Calculated properties

Sr2GaNbO6 [I4/m], holes by HSE06 + spin-orbit coupling -> Seebeck coefficient at 300 K and a carrier concentration of 1e+18 cm⁻³ 718 μV/K, Seebeck coefficient at 300 K and a carrier concentration of 1e+19 cm⁻³ 520 μV/K, Seebeck coefficient at 300 K and a carrier concentration of 1e+20 cm⁻³ 323 μV/K, Seebeck coefficient at 300 K and a carrier concentration of 1e+21 cm⁻³ 138 μV/K
tetragonal magnesium indium telluride [I-4] by r²SCAN and r²SCAN+rVV10 -> maximum Pockels coefficient r_max 6.59 pm/V, max. electro-optic FOM (n³r) 136 pm/V, largest n³r divided by the dielectric constant along the field 13.2 pm/V
monoclinic ordered ZnGe0.5Si0.5N2 [P21] by r²SCAN (remark: signs depend on the cell's orientation) -> piezoelectric coefficient d14 0.0 pC/N, piezoelectric coefficient d16 -3.2 pC/N, piezoelectric coefficient d21 -1.3 pC/N, piezoelectric coefficient d22 2.5 pC/N, piezoelectric coefficient d23 -1.4 pC/N, piezoelectric coefficient d25 0.2 pC/N
rhombohedral lithium orthotellurate [R-3] by HSE06 -> optical permittivity ε_opt 2.83, refractive index 1.68, double refraction 0.006, reflectivity below the band gap 0.065, electronic contribution to the polarizability 11.3 Å³ per formula unit
Sn(PF6)F [P1], electrons by r²SCAN + spin-orbit coupling -> Seebeck coefficient at 600 K and a carrier concentration of 1e+18 cm⁻³ -665 μV/K, Seebeck coefficient at 600 K and a carrier concentration of 1e+19 cm⁻³ -467 μV/K, Seebeck coefficient at 600 K and a carrier concentration of 1e+20 cm⁻³ -274 μV/K, Seebeck coefficient at 600 K and a carrier concentration of 1e+21 cm⁻³ -109 μV/K
orthorhombic P4Sr5 [Cmce] by r²SCAN+rVV10 -> cell volume per atom 28 Å3/atom
β-tin monosulfide by HSE06 + spin-orbit coupling -> undoped Seebeck coefficient at 300 K in the density-of-states scattering model 414 μV/K, undoped Seebeck coefficient at 600 K in the density-of-states scattering model 134 μV/K, undoped Seebeck coefficient at 900 K in the density-of-states scattering model 31 μV/K
tetragonal Ba2CuO4 [I4/mmm] by r²SCAN (remark: without LO-TO splitting) -> maximum zone-center phonon frequency (no LO-TO splitting) 468 cm^-1